Mg at the [1-10] Σ19 (331) symmetric tilt GB in fcc Al, substituting for Al, 5.75 solute atoms per nm²
functional: DFT-r2SCAN
shortest magnesium-magnesium distance: 2.82 Å
shortest Mg–Al interatomic distance: 2.99 Å
grain boundary expansion relative to the clean boundary, measured along the boundary normal: 0.26 Å

cobalt disilicide (No. 225), substitutional K on the Co site (K(Co))
functional: optB86b-vdW on r²SCAN geometries
remark: not checked against measurements
dissolution energy of K with elemental bulk K and Co as reference states: 6.55 eV

initially bare rutile SnO2(110), after replacing 3.1 O per nm² by S, 1.29 nm² cell
functional: r²SCAN+rVV10
remark: sensitive to the slab's thickness
Q_Bader (mean) of added S bound to 3 Sn: -0.84 e
d(S-Sn), mean for added S bonded to 3 Sn: 2.573 Å

In2O3 with an amorphous structure, O atom (bonded to 4 In; 3.36 Å from the defect) at an O vacancy (charge 0; the missing O was bonded to 4 In; nearest metals In at 2.0 Å, In at 2.1 Å, In at 2.3 Å, In at 2.8 Å and In at 3.4 Å)
functional: DFT-r2SCAN
remark: such values missed their lab check; a learned potential made the glass; the structure isn't a minimum in HSE06; it may ionize in a larger cell
NQCC C_Q for ¹⁷O: -1.52 MHz
asymmetry η_Q of the quadrupole coupling tensor: 0.86

otherwise pristine 2×1-reconstructed silicon (001) surface, band of the C-H stretch of CH bonded to three Si (one mode per cell) at the reacting site before the step Cl* + H* → HCl(g) (at the two atoms of one dimer (Si-Cl and C-H)), 2.4 nm² cell
functional: rev-vdW-DF2
remark: not checked against measurements
out-of-plane IR intensity per cell: 0.0 km/mol

bilayer of WSiGeN4 (N-Ge-N-W-N-Si-N from the bottom) on WSi2N4 sliding from AbBcBbA BcCaCcB to AbBcBbA CaAbAaC stacking, sites lettered from the bottom, anions in capitals, strained to a common lattice
functional: DFT (LDA)
remark: not checked against measurements; the LDA lacks long-range dispersion
interlayer binding energy (in AbBcBbA BcCaCcB stacking): 10.26 meV/Å²

short-circuited TiN(111)/HfO2(001)/TiN(111) capacitor with a polar Pca2_1 film and Ti-terminated electrodes, 8 cation planes thick, rock-salt TiN strained to fit the film, abrupt single-domain model, polarization counted from cubic fluorite, with 1/2 O removed and 1/2 N added for each outermost cation at its top interface, polarized toward the top interface
functional: r²SCAN+rVV10
remark: not checked against measurements; includes any change in the interface's reconstruction
energy change from the stoichiometric interface (relative to O2 and N2 at 0 K, uncorrected): 1.78 eV per O replaced

MgF2(110), ligand transfer F* + In(CH3)3 → CH3* + InF(CH3)2, which hands CH3 to a top Mg atom (originally bonded to 5 F), 1.58 nm² cell
functional: HSE06-D3(BJ)//r²SCAN+rVV10
remark: r2SCAN+rVV10 missed its lab check on barriers; no saddle was found; the ligand ends on another atom
activation energy E_a, referenced to the adsorbed state: 2.85 eV

S migration along the Σ9 (114)[1-10] symmetric tilt GB of bcc Mo
functional: RPBE
remark: the same calculation in r2SCAN missed its lab check; may depend on the cell's width
Q = E_f + E_m along [22-1] (E_f = 0 if no defect must form): 2.93 eV
change in diffusion activation energy from bulk to boundary (direction of lowest activation energy): -1.54 eV
activation energy in the easiest direction minus the bulk value, plus the segregation energy: -4.09 eV

monoclinic HfO2 (P21/c), In on Hf's site next to Sc on Hf's site, charge -1, spin 1/2, about C1 symmetry, nucleus: Sc with 7 O at 2.09 to 2.26 Å, part of the defect, 2.1 Å from the atom with the most spin
functional: DFT-HSE06
remark: transition-metal guests' couplings missed their lab check; a lower, rearranged state exists
isotropic ⁴⁵Sc hyperfine coupling constant A_iso: -15.9 MHz
anisotropic hyperfine constant b of ⁴⁵Sc (A∥ = a + 2b): -0.66 MHz

bare Rh(111), band of the Ni-C stretch of C bonded to Ni and O (one mode per cell) at the reacting site after the step Ni(CO)4 → Ni(CO)3* + CO*, 1.0 nm² cell
functional: r²SCAN+rVV10
remark: the product may have lower forms
⟨d⟩ of the stretching bonds: 1.771 Å
Cartesian interatomic force constant along the bond: 11.8 eV/Å²

Fe monomer at a close-packed step on Nb(110)
functional: transition-state theory on RPBE with PBEsol's prefactor
remark: the same calculation in r2SCAN+rVV10 missed its lab check on barriers; the adatom is metastable, as it's lower once it enters or rearranges the surface; the slab's magnetism may be an artefact
hopping rate per path along the step edge, at its foot, at 25 °C: 2.6e+06 s⁻¹
hopping rate per path along the step edge, at its foot, at 100 °C: 4.2e+07 s⁻¹
hopping rate per path along the step edge, at its foot, at 250 °C: 1e+09 s⁻¹
hopping rate per path along the step edge, at its foot, at 400 °C: 5.9e+09 s⁻¹